A 2D slab of tantalum diselenide was studied in PBE (remark: doubtful), where its density of states N(E) averaged over approximately EF ± 0.4 eV equals 0.638 states/eV per atom.
Within PBEsol, neutral antisite titanium on the hafnium sublattice (TiHf) in Hf2TiC3 (No. 164) (supercell size: 24 atoms) is found to have a density of states N(E) averaged over approximately EF ± 0.4 eV of 0.158 states/eV per atom.